Calculated properties

GGA-PBEsol predicts that Th3Si2 [P4/mbm] (-2% biaxial strain in the (100) plane) has a DOS within ~0.2 eV of EF of 0.754 states/eV per atom, a total energy per atom referenced to zero strain of 11.50 meV atom⁻¹ and a direction-averaged in-plane stress σip (positive for tension) of -3.907 GPa.